DFT results

With GGA-PBEsol, we obtain for a sheet of NbWS4 [Pm] (1 layer) a work function of 5.99 eV.

Calculations on an iron dopant on a vanadium site (Fe(V)) (next to 6 S) in monoclinic V2W2S7Se [No. 6] (1 out of 4) with PBE+D3(BJ) yield a density of states within about 0.4 eV of the Fermi level of 0.414 states/eV per atom, a spin polarisation near the Fermi level of 12.54 %, a net spin moment of the cell of 0.655 μB and a largest spin moment on one atom of 0.496 μB.

With DFT-LDA, we obtain for a neutral lead vacancy (V(Pb)) in rhombohedral PbGeO3 [No. 161] (30 atoms per supercell, pure elements as reference) (remark: doubtful: it includes the strain energy of another functional's geometry) a formation energy of 4.97 eV.

Calculations on a (0 0 1)-oriented monoclinic NiPt3Fe2 surface [No. 10] (film thickness 6.6 Å) with RPBE yield a density of states within about 0.2 eV of the Fermi level of 1.093 states/eV per atom, a spin polarisation near the Fermi level of -58.05 % and a largest spin moment on one atom of 3.107 μB.

With GGA-PBE, we obtain for trigonal Si3GeO8 [No. 143] a hole mass (harmonic mean over directions) of 1.942 m_e.

With PET-OMAD-S (machine-learned potential), we obtain for Hf2CN [P4/mmm] a volume of 11.8 Å³/atom.

With DFT-LDA, we obtain for tetragonal Al2PN [No. 115] a density of states within about 0.4 eV of the Fermi level of 0.092 states/eV per atom.

Calculations on rhombohedral Fe4TeS7 [No. 146] with GGA-PBE yield a density of 5.605 g/cm³, a mean distance to the nearest neighbour of 2.268 Å, a lattice constant a of 7.902 Å, a lattice constant c of 9.458 Å, a mean distance from Te to its 4 nearest neighbours of 2.410 Å and a mean distance from S to its 4 nearest neighbours of 2.294 Å.

Calculations on Bi2Sb2STe5 [Pm] with PBE+D3(BJ) yield a calculated smallest direct gap of 0.376 eV.

With vdW-DF-C09, we obtain for hexagonal ScLa7 [No. 187] (remark: doubtful: it includes the strain energy of another functional's geometry) an energy of mixing from Sc and La in the P63/mmc structure of 16.00 meV/atom.

With rev-vdW-DF2, we obtain for an antimony dopant on a platinum site (Sb(Pt)) (next to 2 S and 4 Se) in monoclinic Pt2SSe3 [No. 6] (12.5% Sb doping) a density of states within about 0.4 eV of the Fermi level of 0.308 states/eV per atom.

Calculations on a sheet of BN [P-6m2] (2 layers) with DFT-LDA (remark: doubtful) yield an ionization energy of 6.14 eV.

With GGA-PBEsol, we obtain for rhombohedral Ir3La [No. 166] a density of states within about 0.4 eV of the Fermi level of 0.889 states/eV per atom.

With MACE-MPA-0 (machine-learned potential), we obtain for a (0 1 0)-oriented monoclinic GeCSi6 surface [No. 8] (film thickness 9.1 Å) a surface energy of 1.03 J/m2.

Calculations on a chlorine dopant on a sulfur site (Cl(S)) (site 1 of 4) in monoclinic Cd5S4Se [No. 8] (1 out of 12) with r²SCAN yield a lattice constant a of 7.305 Å, a lattice constant b of 4.221 Å, a lattice constant c of 17.42 Å, a mean distance from the doped site to its 4 nearest neighbours of 2.785 Å and a change in volume per atom of 2.114 %.

With DFT-LDA, we obtain for a (0 0 1)-oriented rocksalt InN surface (film thickness 14.0 Å) a surface energy of 1.04 J/m2.

With SevenNet-l3i5 (machine-learned potential), we obtain for ZrSiN2F2 [Fdd2] a volume of 12.3 Å³/atom.

Calculations on a (0 1 0)-oriented orthorhombic MoW3Si8 surface [No. 71] (film thickness 11.8 Å) with vdW-DF-cx yield a work function of 4.48 eV.

With vdW-DF-cx, we obtain for cubic Na4BrF3 [No. 221] a mean electron effective mass of 0.47 m_e.

With DFT-LDA, we obtain for a (0 1 0)-oriented orthorhombic PtGe2 surface [No. 58] (film thickness 6.2 Å) a density of states within about 0.2 eV of the Fermi level of 0.494 states/eV per atom.

Calculations on monoclinic Al5P3Sb2 [No. 5] with r²SCAN yield a calculated band gap of 1.54 eV.

With HSE03, we obtain for a (1 0 0)-oriented rutile GeO2 surface [No. 136] (film thickness 11.1 Å) an electron affinity of 5.92 eV.

Calculations on the (11-20) surface of Mo2N [R-3m] (5.8 Å film) with GGA-PBEsol (remark: doubtful: it includes the strain energy of another functional's geometry) yield a surface energy of 2.93 J/m2.

With GGA-PBEsol, we obtain for a boron dopant on a carbon site (B(C)) in hexagonal NbHfCN [No. 187] (1 out of 8) a substitution energy of 0.87 eV.

With DFT-LDA, we obtain for MgCd4ZnSe6 [Pm] a lattice constant a of 7.256 Å, a lattice constant b of 4.186 Å and a lattice constant c of 10.28 Å.

Calculations on a (1 1 0)-oriented orthorhombic Pt3Cs2S2Se2 surface [No. 42] (film thickness 8.4 Å) with MACE-MPA-0+D3(BJ) (machine-learned potential) yield a surface energy of 0.96 J/m2.

With optB88-vdW, we obtain for a (1 1 0)-oriented tetragonal Al2RhCo surface [No. 123] (film thickness 8.3 Å) (remark: doubtful: it includes the strain energy of another functional's geometry) a surface energy of 2.15 J/m2.

Calculations on monoclinic Zn3PbBa2O6 [No. 5] with GGA-PBE yield a density of 6.281 g/cm³, a mean distance to the nearest neighbour of 2.118 Å, a lattice constant a of 10.22 Å, a lattice constant b of 5.899 Å, a lattice constant c of 6.787 Å and a β of the conventional cell of 90.75 °.

Calculations on a (1 0 0)-oriented orthorhombic Sn2AuSb2 surface [No. 41] (film thickness 13.1 Å) with GGA-PBE yield a density of states within about 0.2 eV of the Fermi level of 0.359 states/eV per atom.

With GGA-PBE, we obtain for YPt2Ga2 [I4/mmm] a calculated band gap of 0.00 eV.

With r²SCAN, we obtain for the (100) surface of MgGeO3 [C2/m] (18.5 Å film) an ionization energy of 8.30 eV.

Calculations on rhombohedral AlGa2InO6 [No. 146] with HSE yield a calculated band gap of 4.73 eV.